DFT results

Within optB86b-vdW, Pt2NiSn (P4/mmm) (remark: without LO-TO splitting) is found to have a highest optical phonon frequency at Γ of 194 1/cm.

Within EAM (force field), MoPd3Ni (C2/c) (remark: without LO-TO splitting) is found to have a highest optical phonon frequency at Γ of 226 1/cm.

PbZrS3 (Pm-3m) was studied in DFT-LDA (remark: without LO-TO splitting), where its highest optical phonon frequency at Γ equals 379 1/cm.

Rb2KAu3Bi2 (R-3m) was studied in PET-OMat-S (machine-learned potential) (remark: without LO-TO splitting), where its highest optical phonon frequency at Γ equals 149 1/cm.